First-principles data

We ran PBEsol+DMFT on Cr2Ru3Cu (P4/mmm) and found that its largest screened d-shell local moment in the paramagnetic phase is 0.407 Bohr magnetons, its largest equal-time local magnetic moment of any d shell is 2.063 Bohr magnetons and its quasiparticle mass enhancement is 1.297.

We ran HSE06 hybrid DFT on Ti4CrN4 (I4/m) and found that its magnetic moment per atom is 0.2 μB per atom.